Computed values

DFT-LDA predicts that TiWSiGe [Pmm2, no. 25] has an electronic density of states near the Fermi level (within about 0.2 eV) of 0.431 states/eV per atom. r2SCAN meta-GGA predicts that Hf₂CN [R3̄m, no. 166] (+1% biaxial strain in the (11-20) plane) has an electronic density of states near the Fermi level (within about 0.2 eV) of 0.216 states/eV per atom, a Fermi-surface average of v_F of 9.319 10⁵ m/s, a ΔE vs. the undeformed cell of 4.253 meV/atom and a direction-averaged in-plane stress σ_ip (positive for tension) of 5.758 GPa. r2SCAN+rVV10 gives SnMoCl₄ [P2/m, no. 10] an electronic density of states near the Fermi level (within about 0.2 eV) of 0.149 states/eV per atom, a spin polarisation near the Fermi level of 9.85 % and a maximum local spin moment of 1.918 μB. DFT (PBE) predicts that TiWAl₆ [P4/mmm, no. 123] (-2.4% biaxial strain in the (001) plane) has an electronic density of states near the Fermi level (within about 0.2 eV) of 0.309 states/eV per atom, a ΔE vs. the undeformed cell of 18.31 meV/atom and a direction-averaged in-plane stress σ_ip (positive for tension) of -8.250 GPa. DFT-LDA gives Sc₂YN₃ [P3̄m1, no. 164] (-0.5% biaxial strain in the (0001) plane) an electronic density of states near the Fermi level (within about 0.2 eV) of 0.032 states/eV per atom. RPBE predicts that FeCoNi₂B₂ [Fmm2, no. 42] has an electronic density of states near the Fermi level (within about 0.2 eV) of 0.881 states/eV per atom, a spin polarisation near the Fermi level of -38.00 % and a maximum local spin moment of 1.990 μB. DFT (PBE) gives anti-CdI2-type Ti2O [P-3m1] an electronic density of states near the Fermi level (within about 0.2 eV) of 0.363 states/eV per atom, a Fermi-surface average of v_F of 3.774 10⁵ m/s, a Drude plasma energy ħω_p averaged over directions of 3.658 eV, an ab-plane unscreened plasma frequency of 3.002 eV, an intraband plasma frequency ω_p (E ∥ c) of 4.703 eV and an orientation-averaged ρλ product of 16.01 10⁻¹⁶ Ω m². DFT (PBEsol) predicts that B20 nickel monosilicide [P2₁3, no. 198] (+1.2% uniaxial strain along [111]) has an electronic density of states near the Fermi level (within about 0.2 eV) of 0.335 states/eV per atom, a ΔE vs. the undeformed cell of 0.951 meV/atom and a uniaxial stress (+ tensile, − compressive) of 2.324 GPa. r2SCAN meta-GGA predicts that Cr2CoPb [Fm-3m] has an electronic density of states near the Fermi level (within about 0.2 eV) of 0.544 states/eV per atom, a Fermi-surface average of v_F of 3.210 10⁵ m/s, a spin polarisation near the Fermi level of 18.39 % and a maximum local spin moment of 3.399 μB. DFT (PBE) gives aluminum (Al) an electronic density of states near the Fermi level (within about 0.2 eV) of 0.395 states/eV per atom, a Fermi-surface average of v_F of 15.06 10⁵ m/s, a polycrystalline shear modulus in the Voigt-Reuss-Hill approximation of 31.54 GPa, a Hill-averaged Young's modulus of 83.45 GPa, an elastic stiffness constant C11 of 114.4 GPa and an elastic stiffness constant C12 of 60.46 GPa. When it is measured, the shear modulus is 26 GPa (typical value), the Young's modulus is 70.3 GPa (isotropic), the C11 is 112 GPa (single crystal, 293 K) and the C12 is 62.6 GPa (single crystal, 293 K, ultrasonic). DFT (PBEsol) gives TiAu2 [I4/mmm] (on the lattice of ScAu2) an electronic density of states near the Fermi level (within about 0.2 eV) of 0.640 states/eV per atom, a Fermi-surface average of v_F of 2.178 10⁵ m/s, a spin polarisation near the Fermi level of 41.26 % and a maximum local spin moment of 0.291 μB. r2SCAN meta-GGA predicts that VNbC₂ [P6̄m2, no. 187] (at 10 GPa) (remark: doubtful: the cells may be in different spin or electronic states, so their differences needn't come from the stated change) has an electronic density of states near the Fermi level (within about 0.2 eV) of 0.538 states/eV per atom, a Fermi-surface average of v_F of 3.436 10⁵ m/s, a spin polarisation near the Fermi level of 16.23 % and a maximum local spin moment of 0.750 μB. optB86b-vdW predicts that Al₄NbRu₅ [P4/m, no. 83] (+4.5% shear strain between [110] and [001]) has an electronic density of states near the Fermi level (within about 0.2 eV) of 0.562 states/eV per atom. revPBE+D3(BJ)-ATM predicts that rock-salt LaSb [Fm-3m] (+0.5% biaxial strain in the (001) plane) (remark: doubtful) has an electronic density of states near the Fermi level (within about 0.2 eV) of 0.141 states/eV per atom. r2SCAN meta-GGA gives Hf2Sn2PI [P4mm] (remark: doubtful) an electronic density of states near the Fermi level (within about 0.2 eV) of 0.220 states/eV per atom. DFT (PBEsol) predicts that CoAl₂ [P3̄m1, no. 164] has an electronic density of states near the Fermi level (within about 0.2 eV) of 0.612 states/eV per atom, a spin polarisation near the Fermi level of -3.75 % and a maximum local spin moment of 0.422 μB. DFT (PBEsol) predicts that TiNbSi₂ [Cmmm, no. 65] (+2.4% biaxial strain in the (001) plane) has an electronic density of states near the Fermi level (within about 0.2 eV) of 0.518 states/eV per atom, a ΔE vs. the undeformed cell of 9.761 meV/atom and a direction-averaged in-plane stress σ_ip (positive for tension) of 4.543 GPa. revTPSS gives rutile vanadium dioxide (+2% uniaxial strain along [100]) an electronic density of states near the Fermi level (within about 0.2 eV) of 0.449 states/eV per atom, a spin polarisation near the Fermi level of 98.97 % and a maximum local spin moment of 1.037 μB. PBE+D3(BJ) predicts that WMoN₂Br₂ [P6̄m2, no. 187] (at 15 GPa) has an electronic density of states near the Fermi level (within about 0.2 eV) of 0.571 states/eV per atom. DFT (PBE) gives α-molybdenum diboride [P6/mmm, no. 191] (-3% biaxial strain in the (0001) plane, other dimensions held) an electronic density of states near the Fermi level (within about 0.2 eV) of 0.452 states/eV per atom and a Fermi-surface average of v_F of 6.978 10⁵ m/s. DFT (PBE) predicts that Pt₃Zn₃AlSn [Amm2, no. 38] has an electronic density of states near the Fermi level (within about 0.2 eV) of 0.305 states/eV per atom. SCAN predicts that ordered W₀.₅Mo₀.₅Si₂ [C2/m, no. 12] (+2% uniaxial strain along [100]) (remark: doubtful: the average over energy may be far from the value at the Fermi level itself, and can even change the other way) has an electronic density of states near the Fermi level (within about 0.2 eV) of 0.077 states/eV per atom. r2SCAN meta-GGA predicts that silver antimony selenide (AgSbSe₂) [P4/mmm, no. 123] (+1.5% uniaxial strain along [110], other dimensions held) has an electronic density of states near the Fermi level (within about 0.2 eV) of 0.273 states/eV per atom, a Fermi-surface average of v_F of 4.017 10⁵ m/s, a ΔE vs. the undeformed cell of 1.821 meV/atom and a uniaxial stress (+ tensile, − compressive) of 1.629 GPa. DFT (PBE) gives NbSi₃C₂Ge₂ [Amm2, no. 38] (at 10 GPa) an electronic density of states near the Fermi level (within about 0.2 eV) of 0.306 states/eV per atom. WC predicts that TaVN2 [P-6m2] (+2.4% biaxial strain in the (10-10) plane) (remark: doubtful) has an electronic density of states near the Fermi level (within about 0.2 eV) of 0.079 states/eV per atom. PBE+rVV10L predicts that Si2GeSn [P3m1] (+2.4% biaxial strain in the (11-20) plane) has an electronic density of states near the Fermi level (within about 0.2 eV) of 0.211 states/eV per atom. DFT (PBEsol) predicts that Ni₃O₂ [R3̄m, no. 166] has an electronic density of states near the Fermi level (within about 0.2 eV) of 0.868 states/eV per atom. DFT (PBE) predicts that CaF2-type nickel disilicide (+1.2% uniaxial strain along [001]) has an electronic density of states near the Fermi level (within about 0.2 eV) of 0.305 states/eV per atom, a Fermi-surface average of v_F of 6.814 10⁵ m/s, a ΔE vs. the undeformed cell of 0.470 meV/atom and a uniaxial stress (+ tensile, − compressive) of 0.940 GPa. DFT-LDA gives Zr₄C₃N [Pm3̄m, no. 221] an electronic density of states near the Fermi level (within about 0.2 eV) of 0.201 states/eV per atom. DFT (PBEsol) gives TiTaVSi₆ [P2, no. 3] (+2% biaxial strain in the (100) plane) an electronic density of states near the Fermi level (within about 0.2 eV) of 0.317 states/eV per atom, a ΔE vs. the undeformed cell of 14.70 meV/atom and a direction-averaged in-plane stress σ_ip (positive for tension) of 8.471 GPa. DFT-LDA gives Co₂PI [R3̄m, no. 166] an electronic density of states near the Fermi level (within about 0.2 eV) of 0.722 states/eV per atom and a Fermi-surface average of v_F of 2.606 10⁵ m/s. DFT (PBEsol) predicts that cubic Laves phase Al2La [Fd-3m] has an electronic density of states near the Fermi level (within about 0.2 eV) of 0.642 states/eV per atom.